cubic FeS2: calculated and measured properties

C12
- calculated, PET-MAD-S 1.6 (machine-learned potential): 51.87 GPa
- calculated, r²SCANh: 19.9 GPa
- calculated, optB86b-vdW: 38.6 GPa
- calculated, DFT (PBEsol): 46.19 GPa
- calculated, r²SCAN+rVV10: 31.8 GPa
- calculated, B3LYP: 14.6 GPa
- calculated, PET-OMAD-S (machine-learned potential): 50.73 GPa
- calculated, PBE0: 14.9 GPa
- calculated, revPBE+D3: 36.7 GPa
- calculated, AM05: 44.8 GPa
- calculated, HSE06 hybrid DFT: 15 GPa
- calculated, r2SCAN meta-GGA: 29.8 GPa
- calculated, DFT (PBE): 35.82 GPa
- calculated, DFT-LDA: 51.5 GPa
- measured: 31 GPa (single crystal, ultrasonic)

Poisson's ratio
- calculated, r2SCAN meta-GGA: 0.14
- calculated, rev-vdW-DF2: 0.165
- calculated, rVV10: 0.164
- calculated, DFT (PBE): 0.163
- calculated, B3LYP: 0.103
- calculated, revPBE: 0.158
- calculated, OFR2: 0.164
- calculated, DFT-LDA: 0.177
- calculated, vdW-DF2: 0.158
- calculated, HSE06+D3: 0.118
- calculated, r²SCAN+D3: 0.145
- calculated, DFT (PBEsol): 0.175
- calculated, BEEF-vdW: 0.151
- calculated, PBE0: 0.11
- measured: 0.16 (pyrite, isotropic mean value for mineral)
- measured: 0.137 (pyrite)
- measured: 0.15 (pyrite)